Computed values

| Formula | Space group | System | experiment | Functional | Result |
|---|---|---|---|---|---|
| Ge4SiO4TeSe5 | C2, #5 | - | - | HSE06 | computed bandgap 2.8 eV |
| ZnPt4S5 | I-4m2, #119 | (001) slab | - | r2SCAN | E_surf 0.8 J/m² |
| Cs7Cu7O12(O2)2 | P-1, #2 | - | - | r2SCAN+U | cell volume per atom 20 Å3/atom |
| Lu2Br5F | C2, #5 | temperature: 300, mass of: F, mass: 126.9 | - | Boltzmann equation in PET-MAD, on a structure that the potential relaxed and DFT didn't, with F's mass set to 126.9 | κC/(κP + κC) at T = 300 K (MLIP-based phonon BTE, mass substitution on one element) 14.94 %; relative contribution of four-phonon processes to the scattering of heat-carrying modes at 300 K, from the Boltzmann transport equation with a machine-learned potential and one element's atomic mass modified 22.7 %; phonon mean free path at 50% cumulative lattice thermal conductivity at 300 K (BTE, machine-learning potential, one element's mass changed) 25.8 nm; a-axis phonon thermal conductivity κph at T = 300 K (Boltzmann transport, machine-learned force field, one element's mass artificially changed) 0.62 W/(m·K); κph,b (300 K, BTE with an ML potential, modified mass for one atomic species) 0.54 W/(m·K); phonon thermal conductivity in the c direction at 300 K from the Boltzmann transport equation using a machine-learned interatomic potential, with one element's mass altered 0.54 W/(m·K) |
| TlNbO2Cl2 | Amm2, #38 | - | - | r2SCAN+rVV10 | K0 59 GPa |
| KAsS2 | Cc, #9 | - | - | r2SCAN+rVV10 | κ_lat along the a axis at 300 K from the phonon Boltzmann equation in r2SCAN 0.78 W/(m·K); component of the lattice thermal conductivity tensor along b at 300 K (DFT-r2SCAN, BTE) 0.67 W/(m·K); c-axis κ_lat at 300 K from first-principles Boltzmann transport (r²SCAN) 0.99 W/(m·K); phonon mean free path at 50% cumulative lattice thermal conductivity at 300 K (BTE, r2SCAN) 10.1 nm; isotropic average of the lattice thermal conductivity tensor at 300 K without isotopic disorder (phonon Boltzmann equation, r2SCAN meta-GGA) 0.86 W/(m·K); r2SCAN BTE 4ph share of heat-carrying phonon scattering at T = 300 K 11.6 % |
| Zr2O | Pnnm, #58 | (001) slab | - | r2SCAN | E_surf 1.8 J/m² |
| Ti3Cu5ZnIn | R3m, #160 | - | - | r2SCAN | cell volume per atom 14 Å3/atom |
| Al4Si | I4/m, #87 | - | - | r2SCAN | theoretical density 2.94 g/cm³; energy relative to competing phases 119 meV/atom; cohesive energy 3.70 eV atom⁻¹; N(EF) 0.40 per eV per atom |
| CaNi2F6 | P-31m, #162 | - | - | HSE06 | maximum phonon frequency ω_max at Γ (HSE06, no NAC) 464 cm⁻¹; HSE06 integrated intensity of the strongest infrared band 1123 km/mol per formula unit; total IR intensity per unit volume (HSE06) 17.63 km/mol per Å³; fraction of the total IR intensity in the strongest line (HSE06) 55 %; strongest IR-active phonon frequency from the HSE06 hybrid functional 361 cm⁻¹ |
| ZrSi2 | P4_2/nmc, #137 | - | ZrSi2 (Cmcm): Young's modulus 259.97 GPa | r2SCAN | shear modulus G 101 GPa; tensile modulus 240 GPa |
| AgIn(SeO4)2 | C2/m | - | - | r2SCAN | κ_lat along the a axis at 300 K from the phonon Boltzmann equation in r2SCAN 0.94 W/(m·K); component of the lattice thermal conductivity tensor along b at 300 K (DFT-r2SCAN, BTE) 1.67 W/(m·K); c-axis κ_lat at 300 K from first-principles Boltzmann transport (r²SCAN) 0.80 W/(m·K); phonon mean free path at 50% cumulative lattice thermal conductivity at 300 K (BTE, r2SCAN) 3.0 nm; isotropic average of the lattice thermal conductivity tensor at 300 K without isotopic disorder (phonon Boltzmann equation, r2SCAN meta-GGA) 1.14 W/(m·K); r2SCAN BTE 4ph share of heat-carrying phonon scattering at T = 300 K 28.8 % |
| Mg2SeS | R-3m | - | - | r2SCAN | theoretical density 3.48 g/cm³; energy relative to competing phases 19 meV/atom; cohesive energy 3.78 eV atom⁻¹ |
| Zn2AsP | P2_12_12_1, #19 | - | - | r2SCAN+rVV10 with the gap of HSE06, with independent particles | max. principal RI (λ = 1550 nm) 3.98 |
| Ni3PdPt2O9 | P3c1 | - | - | r2SCAN+U | cell volume per atom 10 Å3/atom |
| Mg2TaN3 | Cmc2_1, #36 | - | - | PBE0 | computed minimum direct band gap 5.14 eV; computed energy gap including spin-orbit interaction 4.94 eV; theoretical density 5.71 g/cm³; energy relative to competing phases 59 meV/atom |